transition-state theory on optB88-vdW//r2SCAN+rVV10 (no better than guessing on published processes) gives the initial uptake of bis(acetylacetonato)dicarbonylruthenium with no inhibitor on clean (001) surface of C54-phase TiSi$_{2}$ compared with an amorphous SiO$_{2}$ surface bearing 4.1 OH/nm² (precursor at 10 Pa) (remark: r2SCAN+rVV10 missed its lab check on sticking probabilities; first steps on ideal surfaces, not a film's selectivity; one patch of a glass that a learned potential made; the limits are for a further step that takes 1 s or no time; the slab has a lower form; this approach missed its lab check on selectivity; uptake on SiO2 is rough; uptake on TiSi2(001) may be too high) a lower bound of log10 of the TiSi$_{2}$(001)-to-SiO$_{2}$ uptake-rate ratio at 150 °C of 0.0 and a log10 of the TiSi$_{2}$(001)/SiO$_{2}$ uptake rate ratio, upper limit, at 150 °C of 7.6.